Computed values

C4MoTi2V (No. 160) by DFT (PBEsol) -> softest optical mode frequency at q = 0 (negative if unstable) 120.2 cm-1